1. Zr₃W₂NiSi₃ in No. 38: DFT (r2SCAN) formation energy per atom -0.7 eV/atom
2. SiAsCl in No. 31: rev-vdW-DF2 volume 25 A^3/atom
3. MgBe₂Cl₆ in No. 5: r²SCAN+rVV10 (remark: without LO-TO splitting) maximum zone-center phonon frequency (no LO-TO splitting) 629 cm⁻¹
4. Eu₂OsRh₄B₄ in No. 69: DFT (r2SCAN) volume 14 A^3/atom
5. NaCu3Sb5 in P6/mmm: DFT (r2SCAN) net magnetization 0.0 μB per atom
6. HoCuSnCl₆ in No. 148: DFT (r2SCAN) (remark: without LO-TO splitting) maximum zone-center phonon frequency (no LO-TO splitting) 301 cm⁻¹
7. ordered Na₀.₂₅Li₀.₇₅H in No. 123: DFT (r2SCAN) density ρ 1.01 g/cm^3, E_hull (compound itself excluded from the hull) 45 meV per atom
8. orthorhombic scandium molybdate: DFT (r2SCAN) volume 18 A^3/atom
9. CsOH in Cmc21: DFT (r2SCAN) net magnetization 0.0 μB per atom
10. KZn(SO4)F in P4/n: DFT (r2SCAN) calculated minimum direct band gap 5.28 eV
11. VMoPt in No. 123: DFT (r2SCAN) maximum magnetic moment on an individual atom 1.85 μB, μ_0M_s 0.39 T, magnitude of the spin polarisation of the Fermi-level density of states 25 %, energy change from FM to the most stable non-FM ordering 11 meV per magnetic atom
12. MgTiNi₂Bi₂ in No. 122: r²SCAN+rVV10 largest principal effective mass of holes 0.85 m_e, energy separation between the highest and second-highest valence bands at the VBM k-point 0.13 eV, minimum CB to CB+1 separation ΔE_min around the CBM 0.00 eV, closest approach in energy of the top valence band to the next lower band around the VBM 0.05 eV, mean effective mass m* of the heavier charge carrier 1.11 m_e, electron vs. hole anisotropy contrast 6.7
13. KRh₂B₂ in No. 139: DFT (r2SCAN) volume 18 A^3/atom
14. Rh4Cd3Sn in Im-3m: DFT (r2SCAN) current spin polarisation (positive for majority spin) 0.0 %
15. K₂Si₄O₉ (potassium tetrasilicate) in No. 5: DFT (r2SCAN) formation energy per atom -2.8 eV/atom [observed: K2Si4O9 (triclinic, P-1): formation enthalpy -4315.8 kJ/mol (298 K)]
16. ZrNi₂Ge₂ in No. 139: DFT (PBE) net magnetization 0.0 μB per atom